{"formula": "rhombohedral perovskite LAO", "case": "Ti incorporated on the Al sublattice", "xc": "r2SCAN with HSE06 band edges", "remark": "a charge may not be stable; a further charge may be stable; this method missed its lab check", "lowest charge state that is stable [e]": -1}
{"formula": "C-type lanthana", "case": "W incorporated on the La sublattice, on the 24d site with 6 O neighbours at a mean 2.45 Å", "xc": "r2SCAN with HSE06 band edges", "remark": "a charge may not be stable", "lowest charge state that is stable [e]": -2}
{"formula": "HZO", "sg": "P2_1", "case": "Mn incorporated on the Hf sublattice, an ordered alloy", "xc": "HSE06 hybrid DFT", "remark": "this method missed its lab check", "lowest charge state that is stable [e]": -2}
{"formula": "silicon carbodiimide nitride", "sg": "Aea2", "case": "Cr in an interstitial position", "xc": "DD-RSH-CAM", "remark": "a lower state may be missing; a further charge may be stable; the carriers may be the host's own; a charge may not be stable; this method missed its lab check", "lowest charge state that is stable [e]": -4}
{"formula": "InAl3P4", "sg": "P-43m", "case": "W on In's site, an ordered alloy", "xc": "DD-RSH-CAM", "lowest charge state that is stable [e]": -1}